DFT results

## monolayer boron phosphide on a polar monolayer of α-In2Se3-type Ga2Se3, 2×2 on √3×√3 cells, rotated by 30°, the polar layer strained to fit, the polar layer's dipole towards boron phosphide, which lies on its fourfold side
rev-vdW-DF2 results
remark: not checked against measurements
electrostatic potential offset of the upper vacuum from the lower vacuum: 1.239 V